{"formula": "a-InGaZnO4 at a low density of 5.24 g/cm³", "case": "O atom (bonded to 1 In and 2 Zn; 2.64 Å from the defect) at interstitial H (charge +1; as a hydroxyl; nearest metals Zn at 2.4 Å, Zn at 2.5 Å, In at 2.7 Å, Ga at 3.5 Å and In at 3.6 Å)", "xc": "HSE06 on r2SCAN geometries", "remark": "such values missed their lab check; a learned potential made the glass", "oxygen-17 quadrupolar coupling C_Q [MHz]": 5.01}